Calculated properties

crystal; space group; case; theory; remark; formation energy [eV]
orthorhombic intermetallic CsKCdSn; No. 38; neutral interstitial K, 32-atom cell, from the pure elements; r²SCAN+D3(BJ)-ATM; -; 0.66
tetragonal intermetallic TiCo2Al3; No. 123; neutral Ti-on-Co antisite defect, 24-atom cell, from the pure elements; SevenNet-l3i5 (machine-learned potential); -; 1.71
NbMo5PtAg; Pmm2; neutral Mo vacancy (site 3 of 3), 32-atom cell, from the pure elements; HSE06; doubtful: it includes the strain energy of another functional's geometry; 1.84
trigonal ordered Mg0.25Cd0.125Zn0.625O; No. 156; neutral vacant Zn site (site 1 of 5), 64-atom cell, from the pure elements; r²SCAN+D4; -; 6.41
CaTl3; Pm-3m; neutral B interstitial, 32-atom cell, Ca-rich; r2SCAN; -; 2.27
orthorhombic scandium tungsten bismuth oxide Sc2WBiO8; No. 65; neutral vacant Sc site, 24-atom cell, from the pure elements; r²SCAN+SOC; -; 13.16
monoclinic titanium vanadium oxide Ti2VO5; No. 15; neutral vacant O site (next to 2 Ti and 1 V), 32-atom cell, from the pure elements; r2SCAN; -; 6.30
Ta5Si3N; P63/mcm; neutral Ta vacancy (17-fold site), 36-atom cell, from the pure elements; PBEsol; -; 2.52